Computed values

crystal  case  method  remark  result
otherwise H-covered 4H-SiC(000-1) with bilayer steps  reaction SiH3CH3(g) → SiH2CH3* + H* (dissociative adsorption; SiH2CH3 goes to the C atom and H to the Si atom) at an atom of a step's edge and the lower terrace's nearest (bare Si and bare C), 2.62 nm² cell  rev-vdW-DF2//r2SCAN+rVV10  r2SCAN+rVV10 missed its lab check on barriers; a barrierless path may exist; a lower path may exist; the saddle may be that of another motion  forward reaction barrier from the adsorbed state 0.01 eV; apparent activation energy (TS relative to the separated reactants) -0.68 eV; barrier for the reverse reaction 1.93 eV; energetic span δE, max(Ej − Ei) with state j after state i 0.01 eV
bare W(110)  reaction HfCp(OMe)3 → HfC8H12O3* + H* + H* (in which further bonds part too; HfCp(OMe)3 = (cyclopentadienyl)trimethoxohafnium), 1.13 nm² cell  RPBE//r2SCAN+rVV10  r2SCAN+rVV10 missed its lab check on barriers  transition-state energy relative to the adsorbed state 1.22 eV; apparent barrier (transition state vs. separated reactants) 0.42 eV
α-Al2O3(0001) slab with a fluorinated surface holding 10.2 F per nm²  ligand transfer F* + AlCl(CH3)2 → Cl* + AlF(CH3)2, which hands Cl to a top Al atom (originally bonded to 2 O and 2 F), lateral cell area of 1.37 nm²  ωB97M-V//r2SCAN+rVV10  r2SCAN+rVV10 missed its lab check on barriers; a higher saddle may lie on the way; a lower path may exist; the starting site has a lower form  intrinsic barrier from the adsorbed state 0.09 eV; energy of the transition state relative to the isolated reactants -1.66 eV; reverse barrier from the adsorbed products 0.35 eV; highest overall barrier between any state and a later state, with the desorption step counted 1.97 eV
Si0.5Ge0.5(100)-(2×1), with one Cl on each dimer atom  etch step (*Ge)2GeCl2 → the surface without it + GeCl2(g) (GeCl2 leaving; once the site has reacted with 1 Cl2), at a site where one Ge atom starts bonded to Cl at 2.14, Cl at 2.25, Ge at 2.43, Ge at 2.53 Å, 1.22 nm² cell  r2SCAN+rVV10  this method missed its lab check on barriers; a lower path may exist; includes the strain of a crowded layer; one random arrangement of the alloy  activation barrier from the start of the path 0.86 eV; barrier for the reverse step, starting from an intermediate 0.77 eV; highest overall barrier between any state and a later state, with the desorption step counted 0.89 eV
w-CoO(0001) with a bridging OH density of 5.7 × 10¹⁴ cm⁻² (Co native oxide model)  reaction O-H* + Hf(NEtMe)4 → O-Hf(NEtMe)3* + HNEtMe (Hf(NEtMe)4 = tetrakis(ethylmethylamido)hafnium), lateral cell area: 1.40 nm²  optB88-vdW//r2SCAN+rVV10  r2SCAN+rVV10 missed its lab check on barriers; includes a rearrangement of the surface; this method nearly closes the oxide's gap  transition-state energy relative to the adsorbed state 0.18 eV
amorphous WO3 with 4.1 OH per nm² (a model of tungsten's native oxide), carrying the product of O-H* + MoO2Cl2 → O-MoO2Cl* + HCl  reaction MoO2Cl* + H2 → MoHO2* + HCl, lateral cell area: 1.46 nm²  rev-vdW-DF2//r2SCAN+rVV10  not checked against measurements; a lower path may exist; one patch of a glass that a learned potential made; the precursor's own reaction is doubtful  transition-state energy relative to the adsorbed state 1.34 eV; apparent barrier (transition state vs. separated reactants) 1.31 eV
OH-covered amorphous SiO2 (4.1 nm⁻²)  etch step (*O)SiF3 + HF(g) → *OH + SiF4(g) (HF breaking the last Si-O back bond, with a neighbouring group of the surface as the proton's relay; once the site has reacted with 1 HF), bonded neighbors of one Si in the initial state: F (1.56 Å), F (1.57 Å), F (1.57 Å), O (1.59 Å), lateral cell area 1.45 nm²  ωB97M-V//r2SCAN+rVV10  r2SCAN+rVV10 missed its lab check on barriers; a higher saddle may lie on the way; a lower path may exist; one patch of a glass that a learned potential made; one site of one small amorphous model; the saddle covers only a later part of the step; the surface is metastable, as it has a lower form  intrinsic barrier from the adsorbed state 2.42 eV; energy of the transition state relative to the isolated reactants 1.74 eV
Si(111), with one H on each top Si atom  etch step (*Si)GeF3 + H2O(g) → *SiH + GeF3(OH)(g) (H2O breaking the last Ge-Si back bond), 1.15 nm² cell  HSE06-D3(BJ)//r2SCAN+rVV10 with a ωB97M-V cluster correction  r2SCAN+rVV10 missed its lab check on barriers  ΔE‡ relative to the adsorbed reactants 2.56 eV; E(TS) − E(separated reactants) 2.26 eV; reverse barrier from the adsorbed products 2.01 eV; maximum energy increase from any state to any later state along the reaction path, counting desorption 2.56 eV
β-Si3N4(0001) with 6.0 OH/nm² and 6.0 NH/nm²  reaction N-H* + Mo(C6H6)2 → N-Mo(C6H6)(C6H6·H)*, lateral cell area: 1.50 nm²  r2SCAN+rVV10  this method missed its lab check on barriers; a higher saddle may lie on the way; a lower path may exist; from a constrained structure, not a true saddle; its electronic state is in doubt; the path was followed in a higher electronic state; the saddle may be that of another motion; the slab has a lower form  transition-state energy relative to the adsorbed state 2.72 eV
2×1-reconstructed clean Si(001)  reaction Ga (second layer) + Si (top layer) → Ga (top layer) + Si (second layer) (direct exchange between the top two layers; the two bonded atoms swap places directly, with no adatom or vacancy to help), 2.36 nm² slab cell  rev-vdW-DF2//r2SCAN+rVV10  not checked against measurements; a bare dimer is flat rather than buckled in some state; its electronic state is in doubt  forward activation energy 1.03 eV; barrier for the reverse reaction 1.54 eV; energetic span δE, max(Ej − Ei) with state j after state i 1.03 eV
amorphous HfO2 with 6.7×10¹⁴ OH/cm²  reaction C5H13O3Si* + H2 → C5H14O3Si + H* at a full inhibitor layer of trimethoxy(propyl)silane (bound by Si(nPr)(OMe)3 + H* → SiC5H13O2* + CH4O; 2.5 per nm²), lateral cell area: 1.19 nm²  ωB97M-V//r2SCAN+rVV10  r2SCAN+rVV10 missed its lab check on layers' densities and losses; a higher saddle may lie on the way; an approximate top, which may be no true saddle; an unconfirmed saddle; one patch of a glass that a learned potential made; the reference surface relaxed to a lower form; the saddle may be that of another motion  transition-state energy relative to the adsorbed state 1.73 eV; apparent barrier (transition state vs. separated reactants) 1.67 eV
amorphous Ta2O5 with 4.7×10¹⁴ OH/cm²  reaction O-[C3H9Si]* + Ru(EtCp)2 → O-Ru(EtCp)* + [C3H9Si]EtCp (Ru(EtCp)2 = bis(ethylcyclopentadienyl)ruthenium) at a full inhibitor layer of (dimethylamino)trimethylsilane (bound by SiMe3(NMe2) + H* → SiC3H9* + C2H7N; 3.9 per nm²), lateral cell area: 1.27 nm²  HSE06-D3(BJ)//r2SCAN+rVV10  not checked against measurements; crowded by its periodic images; from a constrained structure, not a true saddle; one patch of a glass that a learned potential made; the slab has a lower form  transition-state energy relative to the adsorbed state 6.71 eV
bare TiN film surface, (100) orientation  reaction Si2H6 → SiH3* + SiH3* (dissociative adsorption), 1.16 nm² slab cell  r2SCAN+rVV10  this method missed its lab check on barriers  forward reaction barrier from the adsorbed state 0.30 eV; apparent activation energy (TS relative to the separated reactants) -0.73 eV; barrier for the reverse reaction 0.25 eV; energetic span δE, max(Ej − Ei) with state j after state i 0.30 eV
pristine Ru(0001)  reaction SiMe3(NHSiMe3) → Si2C5H16N* + CH3* (SiMe3(NHSiMe3) = hexamethyldisilazane), lateral cell area: 1.01 nm²  optB88-vdW//r2SCAN+rVV10  r2SCAN+rVV10 missed its lab check on barriers  transition-state energy relative to the adsorbed state 0.73 eV; apparent barrier (transition state vs. separated reactants) -0.15 eV
Cu2O(100) with 5.6 bridging OH per nm² (a model of copper's native oxide)  reaction MoO2Br2 → MoO2Br* + Br* (with one of the surface's OH pulled off it and onto the Mo), 1.43 nm² cell  optB88-vdW//r2SCAN+rVV10  r2SCAN+rVV10 missed its lab check on barriers; an electron probably moves on adsorption; its electronic state is in doubt  transition-state energy relative to the adsorbed state 0.34 eV
bare Cu(111)  reaction TaCl5 → TaCl4* + Cl*, 0.88 nm² cell  rev-vdW-DF2//r2SCAN+rVV10  r2SCAN+rVV10 missed its lab check on barriers  transition-state energy relative to the adsorbed state 0.23 eV; apparent barrier (transition state vs. separated reactants) -0.75 eV
CaF2(111)  ligand transfer F* + Al(CH3)3 → CH3* + AlF(CH3)2, which hands CH3 to a top Ca atom (originally bonded to 7 F), 1.52 nm² cell  ωB97M-V//r2SCAN+rVV10  r2SCAN+rVV10 missed its lab check on barriers; no saddle was found; the barrier may be largely the molecule's release from another site; the ligand ends on another atom  intrinsic barrier from the adsorbed state 2.55 eV
pristine Co(0001) surface  etch step ClF3(g) → Cl (on 3 Co) + 3 F (each on 3 Co) (ClF3 breaking its Cl-F bond), lateral cell area of 0.84 nm²  r2SCAN+rVV10  not checked against measurements; no saddle was found  activation barrier from the start of the path 0.00 eV
pristine Mo(110)  reaction [CH3S]* + MoCl5 → Cl* + [CH3S]MoCl4 at a full inhibitor layer of methanethiol (bound by MeSH → CH3S* + ½ H2; 7.8 per nm²), lateral cell area: 1.54 nm²  optB88-vdW//r2SCAN+rVV10  not checked against measurements; from a constrained structure, not a true saddle; the adsorbed precursor is ionized, so this holds only at about one per cell  transition-state energy relative to the adsorbed state 2.09 eV
bare InAs(110)  reaction HfCl4 → HfCl3* + Cl* (dissociative adsorption), 1.57 nm² cell  ωB97M-V//r2SCAN+rVV10  r2SCAN+rVV10 missed its lab check on barriers  forward reaction barrier from the adsorbed state 0.54 eV; apparent activation energy (TS relative to the separated reactants) -0.82 eV; barrier for the reverse reaction 0.11 eV; energetic span δE, max(Ej − Ei) with state j after state i 0.54 eV
RuAl(110) with 1.0 F per nm² on its terrace  etch step *AlF2 + *F → AlF3(g) (the Al is an adatom, and takes F from the terrace), 1.00 nm² cell  RPBE//r2SCAN+rVV10  not checked against measurements; its electronic state is in doubt; r2SCAN+rVV10's magnetism here may be an artefact  barrier height 0.17 eV; reverse barrier from the adsorbed products 0.74 eV; highest overall barrier between any state and a later state, with the desorption step counted 0.89 eV
bare Pt(111) surface  reaction Ru(dmbd)(CO)3 → C9H9O3Ru* + H* (dissociative adsorption; dmbd = 2,3-dimethylbutadiene), 1.07 nm² slab cell  RPBE//r2SCAN+rVV10  r2SCAN+rVV10 missed its lab check on barriers; a higher saddle may lie on the way; its electronic state is in doubt  forward reaction barrier from the adsorbed state 1.30 eV; apparent activation energy (TS relative to the separated reactants) 1.38 eV; barrier for the reverse reaction 0.87 eV; energetic span δE, max(Ej − Ei) with state j after state i 1.38 eV